First-principles data

compound; symmetry; case; theory; remark; result
MgHg2O3; P-3m1; -; r2SCAN meta-GGA; -; density of states within about 0.2 eV of the Fermi level 0.200 states/eV per atom
Hf3TiRh2; P4mm; -; MS-B86bl; -; density of states within about 0.2 eV of the Fermi level 0.667 states/eV per atom
Ni5Sn; Cmmm; -; r²SCAN-L; -; "density of states within about 0.2 eV of the Fermi level 1.145 states/eV per atom; spin polarisation near the Fermi level -49.14 %; largest spin moment on one atom 0.324 μB"
SrMgScPt2; I-4m2; -; BLYP; -; density of states within about 0.2 eV of the Fermi level 0.470 states/eV per atom
In2Al; C2/m; -; SOGGA11; -; density of states within about 0.2 eV of the Fermi level 0.464 states/eV per atom
PtNi2Si4; R-3m; at 9 GPa; r²SCAN+rVV10; -; density of states within about 0.2 eV of the Fermi level 0.243 states/eV per atom
AlCuN; P4/nmm; at 12 GPa; DFT-LDA; -; density of states within about 0.2 eV of the Fermi level 0.093 states/eV per atom
Mo2Si3C5; R3m; -; HSE12; -; density of states within about 0.2 eV of the Fermi level 0.257 states/eV per atom
InAlSb2; C222; -; r2SCAN meta-GGA; -; "density of states within about 0.2 eV of the Fermi level 0.352 states/eV per atom; mean Fermi velocity 10.58 10⁵ m/s"
MgZr3Zn2NiAl2; Amm2; -; WC; -; density of states within about 0.2 eV of the Fermi level 0.360 states/eV per atom
In2AlNSb2; P3m1; -; HSEsol; -; density of states within about 0.2 eV of the Fermi level 0.113 states/eV per atom
TiGaN2; R3m; -; r²SCAN+SOC; -; density of states within about 0.2 eV of the Fermi level 0.318 states/eV per atom
TiPdNiIn; F-43m; -; M06-SX; -; "density of states within about 0.2 eV of the Fermi level 0.455 states/eV per atom; mean Fermi velocity 6.909 10⁵ m/s"
YRuGa; P-62m; on the lattice of ScRuGa; DFT-LDA; -; density of states within about 0.2 eV of the Fermi level 0.632 states/eV per atom
Ti4NiPd; Cmmm; on the lattice of Ti4PdAu; DFT-LDA; -; density of states within about 0.2 eV of the Fermi level 0.960 states/eV per atom
InGaTe; P3m1; +1% uniaxial strain along [0001]; AM05; -; "density of states within about 0.2 eV of the Fermi level 0.330 states/eV per atom; mean Fermi velocity 8.211 10⁵ m/s"
CaLa2YRu; P4/mmm; -; HSE06 hybrid DFT; -; density of states within about 0.2 eV of the Fermi level 0.819 states/eV per atom
Ca2Pt3Si; R-3m; -; HISS; -; density of states within about 0.2 eV of the Fermi level 0.232 states/eV per atom
V2SSe2Te; P3m1; -; rVV10; -; "density of states within about 0.2 eV of the Fermi level 0.751 states/eV per atom; spin polarisation near the Fermi level 44.13 %; shear modulus (Hill average) 16.77 GPa; Young's modulus (Hill average) 42.37 GPa; elastic constant C11 67.19 GPa; elastic constant C12 9.81 GPa"
HfGa2Al; I4/mmm; -; HSE06 hybrid DFT; -; "density of states within about 0.2 eV of the Fermi level 0.237 states/eV per atom; mean Fermi velocity 8.659 10⁵ m/s; shear modulus (Hill average) 85.11 GPa; Young's modulus (Hill average) 202.7 GPa; elastic constant C11 198.8 GPa; elastic constant C12 81.71 GPa"
ScZr4TaSi4; P4/m; -; HSE06 hybrid DFT; -; density of states within about 0.2 eV of the Fermi level 0.612 states/eV per atom
Sc2Sn; P63/mmc; -; HSE06 hybrid DFT; -; density of states within about 0.2 eV of the Fermi level 1.079 states/eV per atom
MnAlPb; I4mm; -; LDA+SOC; -; "density of states within about 0.2 eV of the Fermi level 0.814 states/eV per atom; largest spin moment on one atom 2.862 μB; largest orbital moment on one atom, in size 0.067 μB"
Mg5Au3; Cmmm; -; r²SCAN+SOC; -; density of states within about 0.2 eV of the Fermi level 0.274 states/eV per atom
ZrPtPd2; Cmcm; -; DFT (PBEsol); -; "density of states within about 0.2 eV of the Fermi level 0.273 states/eV per atom; shear modulus (Hill average) 85.72 GPa; Young's modulus (Hill average) 226.6 GPa; Poisson's ratio (Hill average) 0.322; longitudinal speed of sound in a polycrystal 4.981 km/s; transverse speed of sound in a polycrystal 2.554 km/s"
TiNb2CN2; Cm; -; DFT (PBEsol); -; "density of states within about 0.2 eV of the Fermi level 0.623 states/eV per atom; shear modulus (Hill average) 169.7 GPa; Young's modulus (Hill average) 427.7 GPa; Drude plasma energy (mean over directions) 3.715 eV; resistivity times mean free path, ρλ (mean over directions) 11.25 10⁻¹⁶ Ω m²; Poisson's ratio (Hill average) 0.260"
SrYRu2Ge2; P4mm; on the lattice of SrCaRu2Ge2; MS0; -; density of states within about 0.2 eV of the Fermi level 0.611 states/eV per atom
rutile VO2; P42/mnm; at 5 GPa; r2SCAN meta-GGA; -; "density of states within about 0.2 eV of the Fermi level 0.437 states/eV per atom; spin polarisation near the Fermi level 100 %; largest spin moment on one atom 0.948 μB"
Sr2Zn2GeSn; P-6m2; -; HSE06 hybrid DFT; -; "density of states within about 0.2 eV of the Fermi level 0.181 states/eV per atom; shear modulus (Hill average) 34.47 GPa; Young's modulus (Hill average) 81.93 GPa; elastic constant C11 113.5 GPa; elastic constant C12 24.38 GPa; elastic constant C13 21.52 GPa"
CoAg4Sn; C2/m; -; DFT (PBEsol); -; "density of states within about 0.2 eV of the Fermi level 0.602 states/eV per atom; spin polarisation near the Fermi level -47.03 %; shear modulus (Hill average) 28.42 GPa; Young's modulus (Hill average) 78.85 GPa; largest spin moment on one atom 1.446 μB; Poisson's ratio (Hill average) 0.387"
Nb2MnRu; Fm-3m; -; HSE06 hybrid DFT; doubtful; density of states within about 0.2 eV of the Fermi level 0.437 states/eV per atom
NbRuNiAl; I-4m2; at 4 GPa; HSE03+SOC; -; "density of states within about 0.2 eV of the Fermi level 0.193 states/eV per atom; mean Fermi velocity 2.682 10⁵ m/s"